Simulation summary

Q: What does r²SCAN+rVV10 give for a hexagonal Zr(0001)/tetragonal RbN<sub>3</sub>(112) junction?
A: The shortest interatomic distance across the interface is 2.01 Å and the interface dipole barrier is 2.61 eV.

Q: What does r²SCAN+rVV10 give for a fcc Pd(111)/hexagonal CdSe(10-10) junction?
A: The shortest interatomic distance across the interface is 2.39 Å and the interface dipole barrier is 0.161 eV.

Task: estimate the r²SCAN+rVV10 result for a bcc W(111)/β-YSF(0001) junction, lattice match 2.
Answer: shortest interatomic distance across the interface 2.15 Å and interface dipole barrier -0.249 eV

Q: What does r²SCAN+rVV10 give for a fcc Ag(100)/monoclinic LaVO<sub>4</sub>(010) junction, lattice match 3?
A: The shortest interatomic distance across the interface is 2.39 Å and the interface dipole barrier is 0.362 eV.